DFT results

According to HSE06, a neutral Ti-on-Zr antisite in ZrTi2GeO8 in C222 (72-atom cell) has a calculated widest gap near the Fermi level of 4.077 eV and a calculated gap between filled and empty levels of 4.077 eV.

At the r2SCAN level, the (100) surface of HfNi2Si2 in P4/nmm (5.5 Å film) shows a mean distance to the nearest neighbour of 2.356 Å, a distance between the film's outermost nuclei of 4.160 Å and a shortest distance between two atoms of 2.214 Å.

At the HSE06 level, Sn8Pd5Ni in #1 (remark: doubtful: it includes the strain energy of another functional's geometry) shows an energy of formation of -0.51 eV/atom.

According to r2SCAN, the (11-20) surface plane of Pd4LaCaGe2 in #187 (4.3 Å thick layer) has a surface energy of 0.96 J/m2.

At the r2SCAN level, Ga8P4AsNSb2 in #8 shows a volume of 21.2 Å³/atom.

At the HLE17 level, a 2D sheet of MoZnF6 in #12 (thickness 1 layer) shows an ionization energy of 9.12 eV.

At the PBEsol level, substitutional Bi on the Se site (Bi_Se) in Cu3SbSe4 in #215 (1 in every 16 substituted) shows a substitution energy of 1.17 eV.

At the LAK level, MnGa2 in P4/mmm shows a density of states within about 0.4 eV of the Fermi level of 0.423 states/eV per atom, a spin polarisation near the Fermi level of -21.57 % and a largest spin moment on one atom of 2.677 μB.